Calculated properties

* AuPd₂V (P4/mmm, no. 123): SevenNet-0 (machine-learned potential) bulk modulus B 177 GPa